First-principles data

compound, space group, system, experiment, theory, result
Ag2BaO2, I41/amd, element: Ba, -, "PET-OMAD, harmonic, on a structure that the potential relaxed and DFT didn't", root-mean-square displacement of Ba along one axis at 298 K by a learned potential 0.106 Å
RbPtSi, P4/nmm, -, -, vdW-DF3-opt2, formation energy -0.40 eV/atom
triclinic NaI·2H2O, "P-1, #2", -, formation enthalpy -883.2 kJ/mol for NaI(H2O)2 (298 K), r2SCAN+rVV10, formation energy -1.18 eV/atom
triclinic BiBeHBO4(OH), "P1, #1", -, -, "r2SCAN, static, by perturbation theory", powder-averaged static d 3.39 pm/V; largest static d for like polarisations 5.57 pm/V
cubic iron germanide Fe3Ge, "Fm-3m, #225", -, -, "r2SCAN, from the Fermi surface", mean plasma frequency 6.16 eV
rhombohedral potassium scandium telluride KScTe2, "R-3m, #166", "gap: own, wavelength: 589, thickness: 500", -, r2SCAN+rVV10 with independent particles and r2SCAN+rVV10's gap, electronic permittivity by independent particles 7.85
MgPtSn, P42/mmc, -, -, DFT-r2SCAN, volume 20.9 Å³/atom
monoclinic nickel diphosphide, "P21/c, #14", -, NiP2 (C2/c): formation enthalpy -30.9 kcal/mol (298 K), DFT-r2SCAN, formation energy -0.32 eV/atom